[r2SCAN + Landauer transport] Ag at the bcc Mo Σ19(116)[1-10] STGB, substitutional at Mo site, 1.63 solute atoms/nm² (remark: this method missed its lab check on pure metals' clean boundaries; may not be converged): segregation-induced change in GB specific resistance = 0.041 fΩ m², specific resistance = 0.892 fΩ m², mean probability of electron backscattering at the interface = 52.4 %, areal Landauer conductance = 0.5875 ×10¹⁵ S/m²
[PBEsol + Landauer transport] Ru at the Σ9 (111)/(-1-15)[1-10] asymmetric tilt grain boundary in fcc Cu, substitutional at Cu site, 3.01 solute atoms/nm² (remark: the same calculation in r2SCAN missed its lab check on pure metals' clean boundaries; a lower structure may exist; may not be converged): segregation-induced change in GB specific resistance = 0.194 fΩ m², specific resistance = 0.338 fΩ m², mean electron reflectivity seen from the (111) grain = 26.9 %, mean electron reflectivity seen from the (-1-15) grain = 28.1 %, areal Landauer conductance = 0.8139 ×10¹⁵ S/m²
[r2SCAN + Landauer transport] Mg at the Σ11 (113)[1-10] symmetric tilt grain boundary in fcc Rh, substitutional at Rh site, 2.78 solute atoms/nm² (remark: this method missed its lab check on pure metals' clean boundaries; may not be converged): segregation-induced change in GB specific resistance = 0.196 fΩ m², specific resistance = 0.391 fΩ m², mean probability of electron backscattering at the interface = 48.0 %, areal Landauer conductance = 1.229 ×10¹⁵ S/m²
[r2SCAN + Landauer transport] Ag guest atoms at the symmetric (10-13)[1-210] tilt boundary of hcp Ru, substitutional at Ru site, 2.25 solute atoms/nm² (remark: this method missed its lab check on pure metals' clean boundaries; may not be converged): segregation-induced change in GB specific resistance = 0.139 fΩ m², specific resistance = 0.458 fΩ m², mean probability of electron backscattering at the interface = 44.6 %, areal Landauer conductance = 0.9743 ×10¹⁵ S/m²
[LAK + Landauer transport] Cu-substituted Σ5 (210)[001] STGB (Ni site) of CsCl-type NiAl, boundary loaded with 5.45 solute atoms per nm² (remark: the same calculation in r2SCAN missed its lab check on pure metals' clean boundaries; may not be converged): segregation-induced change in GB specific resistance = 0.097 fΩ m², specific resistance = 0.948 fΩ m², mean probability of electron backscattering at the interface = 49.0 %, areal Landauer conductance = 0.5172 ×10¹⁵ S/m²
[PBEsol + Landauer transport] interstitial O at the Σ3 (112)[1-10] symmetric tilt grain boundary in L12 Al3Sc, 0.61 solute atoms per nm² (remark: the same calculation in r2SCAN missed its lab check on pure metals' clean boundaries; may not be converged): segregation-induced change in GB specific resistance = 0.010 fΩ m², specific resistance = 1.75 fΩ m², mean probability of electron backscattering at the interface = 49.6 %, areal Landauer conductance = 0.2840 ×10¹⁵ S/m²
[r2SCAN + Landauer transport] Mg substituting for Si at the (011) twin boundary in MnP-type NiSi, 3.01 solute atoms per nm² (remark: this method missed its lab check on pure metals' clean boundaries; the solute hardly binds there; the solute's site lies off the boundary plane; may not be converged): segregation-induced change in GB specific resistance = 0.56 fΩ m², specific resistance = 2.39 fΩ m², mean probability of electron backscattering at the interface = 57.4 %, areal Landauer conductance = 0.2397 ×10¹⁵ S/m²
[LAK + Landauer transport] Cl-containing Σ = 17 (530)[001] symmetrical tilt boundary in BCC W, substitutional at W site, 3.42 solute atoms/nm² (remark: the same calculation in r2SCAN missed its lab check on pure metals' clean boundaries; the solute changed the boundary's structure; may not be converged): segregation-induced change in GB specific resistance = 0.33 fΩ m², specific resistance = 2.10 fΩ m², mean probability of electron backscattering at the interface = 60.6 %, areal Landauer conductance = 0.2890 ×10¹⁵ S/m²
[r2SCAN + Landauer transport] Mg substituting for Si at the (113) twin boundary in C54 TiSi2, 1.4 solute atoms per nm², with a the shortest axis and c the longest (remark: this method missed its lab check on pure metals' clean boundaries; may not be converged): segregation-induced change in GB specific resistance = 0.15 fΩ m², specific resistance = 1.82 fΩ m², mean probability of electron backscattering at the interface = 52.2 %, areal Landauer conductance = 0.2869 ×10¹⁵ S/m²
[r2SCAN + Landauer transport] substitutional Mn on the Ru site at the Σ7(321)[-111] symmetric tilt grain boundary in CsCl-type RuAl, boundary loaded with 1.0 solute atoms per nm² (remark: this method missed its lab check on pure metals' clean boundaries; what a magnetic solute adds depends strongly on the functional; may not be converged): segregation-induced change in GB specific resistance = -0.010 fΩ m², specific resistance = 1.10 fΩ m², mean probability of electron backscattering at the interface = 60.1 %, areal Landauer conductance = 0.5447 ×10¹⁵ S/m²
[r2SCAN + Landauer transport] θ-CuAl2 (211) twin boundary with Sn replacing Cu, boundary loaded with 1.36 solute atoms per nm² (remark: this method missed its lab check on pure metals' clean boundaries; may include another fault beside the boundary; a lower, rearranged form isn't counted; may not be converged): segregation-induced change in GB specific resistance = 0.028 fΩ m², specific resistance = 0.942 fΩ m², mean probability of electron backscattering at the interface = 47.3 %, areal Landauer conductance = 0.5015 ×10¹⁵ S/m²
[r2SCAN + Landauer transport] Ru at the Σ9 (114)[1-10] symmetric tilt boundary in face-centred cubic Ir, substitutional at Ir site, 0.8 solute atoms/nm² (remark: this method missed its lab check on pure metals' clean boundaries; a lower structure may exist; the solute hardly binds there; the solute's site lies off the boundary plane; may not be converged): segregation-induced change in GB specific resistance = 0 fΩ m², specific resistance = 0.550 fΩ m², mean probability of electron backscattering at the interface = 52.9 %, areal Landauer conductance = 0.9621 ×10¹⁵ S/m²
[LAK + Landauer transport] Cu at the coherent twin boundary of a Σ3 (111)[1-10] symmetric tilt bicrystal of fcc Al, substitutional at Al site, 2.89 solute atoms/nm² (remark: the same calculation in r2SCAN missed its lab check on pure metals' clean boundaries; the solute hardly binds there; the solute's site lies off the boundary plane; the functionals differ widely on the added resistance; may not be converged): segregation-induced change in GB specific resistance = -0.008 fΩ m², specific resistance = 0.127 fΩ m², mean probability of electron backscattering at the interface = 14.8 %, areal Landauer conductance = 1.169 ×10¹⁵ S/m²